DFT results

crystal; symmetry; case; functional; remark; ionisation energy [eV]
ordered Ge0.25Si0.75; No. 10; (0 0 1)-oriented surface, 20.1 Å film, hydrogen-capped; r2SCAN; -; 4.48
ordered In0.5Ga0.5Se; No. 156; sheet, 1 layer; rev-vdW-DF2; doubtful; 6.23